Calculated properties

According to DFT (r2SCAN), trigonal Sn3Si3C4Ge2 (space group P3m1) (at 1 gigapascals) has a lattice constant a of 3.358 Å, a lattice constant c of 20.51 Å, a density of 5.252 g/cm³ and a mean distance to the nearest neighbour of 2.064 Å.

At the DFT (r2SCAN) level, tetragonal Ba2NiPtRu2Ge4 (space group P-4m2) shows a lattice constant a of 4.131 Å, a lattice constant c of 12.48 Å, a density of 7.960 g/cm³, a mean distance to the nearest neighbour of 2.629 Å, a shortest distance from Pt to its first shell of neighbours of 2.453 Å and a longest distance from Pt to its first shell of neighbours of 2.453 Å.

At the DFT (r2SCAN) level, monoclinic Ga3BN3P (space group Cm) shows a lattice constant a of 11.88 Å, a lattice constant b of 3.205 Å, a lattice constant c of 5.607 Å, a density of 5.128 g/cm³, a mean distance to the nearest neighbour of 1.829 Å and a β of the conventional cell of 117.3 °.

According to r2SCAN+rVV10, rhombohedral SrGe2P2 (space group R-3m) (uniaxial strain ∥ [0001]: +1.5%) has a lattice constant a of 3.867 Å, a lattice constant c of 25.53 Å, a density of 4.443 g/cm³, a mean distance to the nearest neighbour of 2.619 Å, a shortest distance from Ge to its first shell of neighbours of 2.513 Å and a longest distance from Ge to its first shell of neighbours of 2.513 Å.